Computed values

compound  system  method  remark  binding energy of H (positive for bound) referenced to the H interstitial 7.0 Å deep in 4H-SiC, EF at the conduction-band minimum of 4H-SiC [eV]
V_C + H near the SiO2/4H-SiC interface (polar faces)  distance from interface 1 3.8 Å, within 4H-SiC, (0001) Si-face in contact with SiO2  r2SCAN  one site in one model; the passivant doesn't stay bonded at the defect; not checked against measurements  1.20